Computed values

gas-phase silylation MoH2(EtCp)2 + SiH4 → MoH(EtCp)2(SiH3) + H2 by ωB97X-D3(BJ) => first reactant's reacting Mo–H bond length 1.67 Å, Mayer bond order of the first reactant's reacting molybdenum–hydrogen bond 0.84, Hirshfeld charge q_Mo in reactant 1 0.35 e, length of the reacting H–Si bond in the second reactant 1.48 Å, Mayer bond order of the second reactant's reacting hydrogen–silicon bond 0.96
the gas-phase ligand exchange MoHCp(CO)3 + Al(CH3)3 → Mo(CH3)Cp(CO)3 + AlH(CH3)2 by ωB97X-D3(BJ) => first reactant's reacting Mo–H bond length 1.70 Å, Mayer bond order of the first reactant's reacting molybdenum–hydrogen bond 0.72, Hirshfeld charge q_Mo in reactant 1 0.30 e, length of the reacting Al–C bond in the second reactant 1.96 Å, Mayer bond order of the second reactant's reacting aluminum–carbon bond 1.05, Hirshfeld charge at the Al center of the second reactant 0.59 e